Calculated properties

Within PBEsol, ZnMoN2 [P63/mmc] (-0.5% biaxial strain in the (0001) plane) is found to have an energy difference ΔE with respect to the unstrained lattice of 1.272 meV per atom and an avg. in-plane stress (+ = tension) of -3.330 GPa.
SrV2O6 [C2/m] (+2.4% biaxial strain in the (010) plane) was studied in r²SCAN, where its energy difference ΔE with respect to the unstrained lattice equals 3.393 meV per atom.
monoclinic AlCsS2 [C2/c] (+0.8% uniaxial deformation along [010]) was studied in r²SCAN, where its energy difference ΔE with respect to the unstrained lattice equals 0.114 meV per atom and its uniaxial tensile stress (negative in compression) equals 0.147 GPa.
CdI2-type silicon disulfide (+0.5% uniaxial deformation along [11-20]) was studied in BEEF-vdW, where its energy difference ΔE with respect to the unstrained lattice equals 0.234 meV per atom and its uniaxial tensile stress (negative in compression) equals 0.853 GPa.
Within PET-OMat-S (machine-learned potential), rock-salt vanadium carbide [Fm-3m] (sheared by +2.25% between the [110] and [001] axes) is found to have an energy difference ΔE with respect to the unstrained lattice of 2.789 meV per atom and a shear stress τ of 4.493 GPa.
orthorhombic CdMgSTe [Pmm2] ((001) biaxial strain, ε = -3%) was studied in r²SCAN, where its energy difference ΔE with respect to the unstrained lattice equals 8.035 meV per atom and its avg. in-plane stress (+ = tension) equals -1.480 GPa.
Within PET-MAD-S 1.6 (machine-learned potential), trigonal Zn3CdS3Te [P3m1] (+1.5% uniaxial deformation along [1-100]) is found to have an energy difference ΔE with respect to the unstrained lattice of 1.094 meV per atom and a uniaxial tensile stress (negative in compression) of 1.016 GPa.
Within PET-OMat-S+D3(BJ) (machine-learned potential), triclinic CdRbSbBr3Cl3 [P1] (uniaxial ε_[100] = +1.6%, ε_⊥ = 0) (remark: doubtful: it relaxed to a cell whose proportions differ from the given one's by over 8%) is found to have an energy difference ΔE with respect to the unstrained lattice of 0.639 meV per atom and a uniaxial tensile stress (negative in compression) of 0.369 GPa.
wurtzite magnesium telluride (uniaxial ε_[11-20] = -3%, ε_⊥ = 0) was studied in BLYP, where its energy difference ΔE with respect to the unstrained lattice equals 5.421 meV per atom and its uniaxial tensile stress (negative in compression) equals -1.604 GPa.
tetragonal Ga2Ti4VTa [I4/mmm] ((001) biaxial strain, ε = -2%) was studied in SevenNet-l3i5 (machine-learned potential) (remark: doubtful: it relaxed to a cell whose proportions differ from the given one's by over 8%), where its energy difference ΔE with respect to the unstrained lattice equals 1.259 meV per atom and its avg. in-plane stress (+ = tension) equals -0.585 GPa.
Within PBEsol, trigonal RhCdTlCl6 [P312] ((10-10) biaxial strain, ε = -1%) is found to have an energy difference ΔE with respect to the unstrained lattice of 0.499 meV per atom and an avg. in-plane stress (+ = tension) of -0.292 GPa.
Within LDA, zinc-blende AlP [F-43m] (-1.6% biaxial strain in the (111) plane) is found to have an energy difference ΔE with respect to the unstrained lattice of 6.371 meV per atom and an avg. in-plane stress (+ = tension) of -3.225 GPa.